Simulation summary

monoclinic P21/c ZrO2 co-doped with Si (3.12%) and Ce (3.12%) on the cation sublattice, zero external stress, random alloy modelled by one Zr30SiCeO64 SQS by r2SCAN+rVV10 (remark: not checked against measurements) → relative energy with respect to the ferroelectric Pca2_1 phase -28.9 meV per formula unit
monoclinic (P21/c) HfO2 with Sc on 3.12% of the cation sites and P on 3.12% of the cation sites, stress-free, one quasi-random Hf30ScPO64 cell by DFT (PBEsol) (remark: not checked against measurements) → relative energy with respect to the ferroelectric Pca2_1 phase -59.4 meV per formula unit
monoclinic P21/c ZrO2 co-doped with Sc (6.25%) and W (3.12%) on the cation sublattice, zero external stress, random alloy modelled by one Zr29Sc2WO64 SQS by HSE06 on r2SCAN+rVV10 geometries (remark: not checked against measurements) → relative energy with respect to the ferroelectric Pca2_1 phase -60.2 meV per formula unit
tetragonal (P42/nmc) HfO2 with Y on 3.12% of the cation sites and P on 3.12% of the cation sites, stress-free, one quasi-random Hf30YPO64 cell by r2SCAN+rVV10 (remark: this method missed its lab check) → relative energy with respect to the ferroelectric Pca2_1 phase -11.3 meV per formula unit
Hf0.5Zr0.5O2 in the orthorhombic Pbcn structure with 3.12% Si and 3.12% Ce substitution on the cation sublattice, zero external stress, random alloy modelled by one Hf15Zr15SiCeO64 SQS by HSE06 on r2SCAN+rVV10 geometries (remark: not checked against measurements) → relative energy with respect to the ferroelectric Pca2_1 phase 15.6 meV per formula unit
monoclinic P21/c ZrO2 co-doped with Sc (12.5%) and W (6.25%) on the cation sublattice, zero external stress, random alloy modelled by one Zr26Sc4W2O64 SQS by DFT (PBEsol) (remark: not checked against measurements) → relative energy with respect to the ferroelectric Pca2_1 phase -60.4 meV per formula unit
antipolar o-Hf0.5Zr0.5O2 (Pbca) with 6.25% of cation sites occupied by Ba and 12.5% by Nb, zero external stress, random alloy modelled by one Hf13Zr13Nb4Ba2O64 SQS by DFT-LDA (remark: not checked against measurements) → relative energy with respect to the ferroelectric Pca2_1 phase -19.5 meV per formula unit
antipolar orthorhombic (Pbca) Hf0.25Zr0.75O2 with Gd on 6.25% of the cation sites and compensating vacancies on 1.56% of the O sites, stress-free, one quasi-random Zr23Hf7Gd2O63 cell by DFT-LDA (remark: not checked against measurements) → relative energy with respect to the ferroelectric Pca2_1 phase -10.1 meV per formula unit
monoclinic (P21/c) HfO2 with Ca on 3.12% of the cation sites, compensating vacancies on 1.56% of the O sites and uncompensated vacancies on 3.12% of the O sites, stress-free, one quasi-random Hf31CaO61 cell by DFT-LDA (remark: not checked against measurements; a structure wasn't relaxed in its final electronic state; sensitive to the k-mesh or electronic state) → relative energy with respect to the ferroelectric Pca2_1 phase -35.8 meV per formula unit
tetragonal (P42/nmc) ZrO2 with V on 12.5% of the cation sites and N on 6.25% of the anion sites, stress-free, one quasi-random Zr28V4O60N4 cell by DFT-LDA (remark: the same calculation in r2SCAN+rVV10 missed its lab check; the polar phase is strongly distorted; a more distorted form of the stress-free polar phase is lower; the tetragonal cell is distorted, and is tetragonal only on average) → relative energy with respect to the ferroelectric Pca2_1 phase -23.8 meV per formula unit
tetragonal (P42/nmc) HfO2 with Se on 1.56% of the anion sites, stress-free, Hf32O63Se cell by r2SCAN+rVV10 (remark: this method missed its lab check; the tetragonal cell is distorted, and is tetragonal only on average) → relative energy with respect to the ferroelectric Pca2_1 phase 71.6 meV per formula unit
Pr:HfO2 in the antipolar Pbca phase, 6.25 cation% Pr, with compensating V_O on 1.56% of O sites, zero external stress, random alloy modelled by one Hf30Pr2O63 SQS by DFT-LDA (remark: not checked against measurements) → relative energy with respect to the ferroelectric Pca2_1 phase -9.0 meV per formula unit